First-principles data

Compound, Space group, System, Theory, Remark, Result, measured
SnSi2O6, C2, -1% uniaxial strain along [100], MACE-MPA-0+D3(BJ) (machine-learned potential), -, cell volume per atom 14.0 Å³ per atom, -
ordered Zr₀.₃₇₅Ti₀.₆₂₅Si, No. 25, P = 4 GPa, GGA-PBE, -, computed E_gap 0.00 eV, -
GaScO₃, No. 8, same cell size and shape as GaAlO₃, HSE, -, computed E_gap 5.24 eV, -
ordered Ge₀.₂₅Si₀.₇₅O₂, No. 81, "+2.4% biaxial strain parallel to (001), zero out-of-plane strain", rigid-ion Morse (force field), doubtful, strain energy per atom 16.87 meV/atom; mean in-plane stress σ∥ (positive = tensile) 5.936 GPa, -
Zr₂NbRu₃Si₃, No. 38, uniaxially strained by -3% along [010], PET-OMAD-S (machine-learned potential), -, cell volume per atom 15.0 Å³ per atom, -
LiCaCuAl, No. 216, -, GGA-PBEsol, -, computed E_gap 0.00 eV, -
ordered Hf₀.₅Ti₀.₅O₂, No. 65, -, HSE, -, computed direct band gap 3.900 eV, -
GaSb (gallium(III) antimonide), No. 225, -, GGA-PBEsol, -, ρ 6.877 g/cm³; average nearest-neighbor distance ⟨dNN⟩ 2.849 Å; length of lattice vector a 5.697 Å; smallest separation between any gallium atom and another atom 2.849 Å, "GaSb (cubic, F-43m): density = 5.61 g/cm³"
ordered Sn₀.₅Ge₀.₅N, No. 46, -1.5% equibiaxial strain in (001), r²SCAN, -, computed direct band gap 1.706 eV, -
ordered Hf₀.₂₅Ti₀.₇₅Si₀.₇₅Ge₀.₂₅, No. 6, -, LDA, -, N(E) within ~0.2 eV of EF 0.290 states/eV per atom, -
antifluorite Rb2Te, Fm-3m, -, GGA-PBE, -, computed direct band gap 2.075 eV, -
4H-germanium, -, "-4.5% biaxial strain parallel to (0001), zero out-of-plane strain", GFN1-xTB (tight binding), -, softest optical mode frequency at q = 0 (negative if unstable) 29.40 cm^-1, -
CaIn₂Si₂, No. 99, uniaxially strained by +1.5% along [001], PBE+D3(BJ), doubtful, N(E) within ~0.2 eV of EF 0.165 states/eV per atom, -
hexagonal LaCl3, P63/m, "-2.4% biaxial strain in the (0001) plane, other dimensions held", GGA-PBE, -, "softest optical mode frequency at q = 0 (negative if unstable) 81.02 cm^-1; orientationally averaged electronic relative permittivity εr,∞ 3.863; static refractive index n(0) averaged over directions 1.966; refractive index difference ne − no 0.084", "unstrained LaCl3 (hexagonal, P63/m): electronic permittivity = 3.71 (single crystal, along c, IR reststrahlen reflection fit), refractive index = 1.9"
CuI (cuprous iodide), -, "isolated sheet, in-plane uniaxial ε = +3%, ⊥ shortest lattice translation, other dimensions kept constant", HSEsol, -, computed E_gap 3.35 eV, -
ordered Y₃Ga₀.₅Al₀.₅N₄, No. 156, -, HSE06@PBE, -, computed E_gap 2.14 eV, -
AgCuMn₂As₂, No. 25, -, GGA-PBEsol, -, cell volume per atom 14.9 Å³ per atom, -
Mn₂Co₄HgGe, No. 166, -, GGA-PBE, -, cell volume per atom 12.6 Å³ per atom, -
β-HgS, F-43m, -, LDA, -, bulk elastic modulus 67 GPa, "HgS (α (cinnabar), P3121): bulk modulus = 19.4 GPa (298 K)"
BaTiO₃ (barium titanium oxide), No. 38, -, GGA-PBEsol, -, "softest optical mode frequency at q = 0 (negative if unstable) -77.14 cm^-1; orientationally averaged electronic relative permittivity εr,∞ 6.033; static refractive index n(0) averaged over directions 2.456", "refractive index = 2.395 (orthorhombic, at 589 nm, least principal value); BaTiO3 (P4mm): electronic permittivity = 5.76 (square of refractive index)"
CoRuSi₂, No. 99, -, GGA-PBE, -, formation energy -0.43 eV/atom, -
Fe₄CoPt₂Ni, No. 38, -, GGA-PBEsol, -, length of lattice vector a 4.198 Å; length of lattice vector b 5.160 Å; lattice parameter c 8.948 Å; ρ 12.53 g/cm³; average nearest-neighbor distance ⟨dNN⟩ 2.508 Å; shortest center-to-vertex distance in the Co coordination polyhedron 2.462 Å, -
Ge₃Sb₄, No. 220, -, SevenNet-l3i5 (machine-learned potential), without LO-TO splitting, top zone-centre optical mode 197 cm^-1, -
W₂MoS₆, -, "isolated sheet, in-plane uniaxial ε = +2.4%, ⊥ shortest lattice translation, other dimensions kept constant", GGA-PBEsol, -, average nearest-neighbor distance ⟨dNN⟩ 2.399 Å; vertical height h between the lowest and highest atoms 3.108 Å; shortest center-to-vertex distance in the S coordination polyhedron 2.396 Å; maximum first-shell bond length around sulfur 2.419 Å, -